Compound, Symmetry, Case, observed, Method, Remark, ε(0)
tetragonal K2ZrF4Br2, "I4/mmm, #139", -, -, PBEsol, -, 6.0
monoclinic La2SiO5 (lanthanum oxyorthosilicate), "C2/c, #15", -1.5% biaxial strain in the (001) plane, -, PBEsol, -, 13.8
BaB2O4, R3c, -1% uniaxial strain along [0001], "unstrained BaB2O4 (β, R3c): static permittivity = 6.7 (single crystal, in the basal plane, unclamped)", r2SCAN, -, 7.5
orthorhombic Cu3ClI2, "Imm2, #44", -, -, PBEsol, doubtful, 8.2
hexagonal LiGaC, "P63/mmc, #194", -, -, PBEsol, -, 129.4
rhombohedral SrGeBr6, "R-3m, #166", -, -, SOGGA, doubtful, 7.5
Hg2Be3S4Se, I-4m2, -, -, PBEsol, -, 14.3
LuScO3, R3c, -, -, r2SCAN, -, 16.8
orthorhombic Al2GaPAs2, "Imm2, #44", +4.5% shear strain between [100] and [001], -, PBEsol, -, 12.3
tetragonal Zr4N2O5, "I4cm, #108", +1% biaxial strain in the (110) plane, -, r2SCAN, -, 28.5
moissanite-6H (silicon carbide), -, started as P63mc, "static permittivity = 10 (6H, 300 K)", r2SCAN, -, 9.9
cubic ordered Cs0.75Rb0.25Br, "Im-3m, #229", -, -, PBEsol, -, 8.7
monoclinic ScGaInYN4, "Pm, #6", -, -, PBEsol, -, 12.8
H-type La2Si2O7, P-1, "+1.5% uniaxial strain along [010], other dimensions held", -, PBEsol, -, 15.6
LiNiO6I, P312, -, -, PBEsol, doubtful, 13.1
Sr2Se3, P-1, -, -, LDA, doubtful, 21.5